{"formula": "zinc-blende SiGe", "sg": "No. 216", "case": "V_Si–P_Ge, an ordered alloy, charge 0, spin 1/2, about Cs symmetry, nucleus: Ge with 4 Si at 2.40 to 2.41 Å, 3.99 Å from the atom with the most spin, mean of 2 alike", "xc": "HSE", "remark": "the isotropic part lacks core polarization", "a_iso(⁷³Ge) [MHz]": -11.0, "⁷³Ge anisotropic hf coupling A_aniso (A∥ = A_iso + 2A_aniso) [MHz]": -2.27}
{"formula": "diamond-cubic germanium", "case": "V_Ge, at the measured lattice, charge -1, spin 1/2, about Cs symmetry, nucleus: Ge with 4 Ge at 2.45 to 2.47 Å, 4.21 Å from the atom with the most spin", "xc": "DD-PBE0 on HSE06 geometries", "remark": "probably depends on the cell's size; sensitive to the k-mesh; rough, as it's sensitive to the k-mesh; the isotropic part lacks core polarization", "a_iso(⁷³Ge) [MHz]": -7.01, "⁷³Ge anisotropic hf coupling A_aniso (A∥ = A_iso + 2A_aniso) [MHz]": -1.79}
{"formula": "rutile germanium oxide", "case": "H_i–N_O, charge +1, spin 1/2, about Cs symmetry, nucleus: Ge with 5 O at 1.87 to 1.89 Å and 1 N at 1.95 Å, 1.95 Å from the atom with the most spin", "xc": "r2SCAN on HSE06 geometries", "remark": "the isotropic part lacks core polarization", "a_iso(⁷³Ge) [MHz]": 13.2, "⁷³Ge anisotropic hf coupling A_aniso (A∥ = A_iso + 2A_aniso) [MHz]": 0.48}